a-SiO2 with an OH site density of 4.1 sites/nm², reaction O-H* + Mo(PhEt)2 → O-Mo(PhEt)(PhEt·H)* (Mo(PhEt)2 = bis(ethylbenzene)molybdenum) at a full inhibitor layer of (dimethylamino)trimethylsilane (bound by SiMe3(NMe2) + H* → SiC3H9* + C2H7N; 2.8 per nm²), 1.45 nm² cell
functional: r2SCAN+rVV10
remark: a spectator ligand has slipped on or left its metal; an unconfirmed saddle; one patch of a glass that a learned potential made; the slab has a lower form
qB(reacting O, TS) from Bader charge analysis: -1.45 e
qB(reacting H, TS) from Bader charge analysis: 0.13 e
qB(reacting Mo, TS) from Bader charge analysis: 1.26 e
qB(reacting C, TS) from Bader charge analysis: -0.13 e

model native oxide of Cu: Cu2O(100), bridging OH coverage 5.6 per nm², reaction Ru(tmm)(CO)3 → Ru(tmm)(CO)2* + CO (Ru(tmm)(CO)3 = tricarbonyl(trimethylenemethane)ruthenium) at a full inhibitor layer of (dimethylamino)trimethylsilane (bound by SiMe3(NMe2) + H* → SiC3H9* + C2H7N; 2.8 per nm²), less one molecule per cell,, 1.43 nm² cell
functional: r2SCAN+rVV10
qB(reacting O, TS) from Bader charge analysis: -1.19 e
qB(reacting Ru, TS) from Bader charge analysis: 0.83 e
qB(reacting C, TS) from Bader charge analysis: 0.97 e